DFT results

At the PBE+D3(BJ) level, NaZnAs (#129) shows a volume of 20 Å³/atom.